Calculated properties

We ran r2SCAN+rVV10 on the etch step ClF3(g) → ClF (on 1 N) + 2 F (each on 1 Ga) (ClF3 breaking its Cl-F bond) on bare GaN(10-10) slab (computational cell spanning 0.99 nm² in the surface plane) (remark: the path was followed in a higher electronic state; charges from the smooth valence density) and found that its combined Bader charge of the atoms originally in the gas phase, with the products still adsorbed is -1.41 e.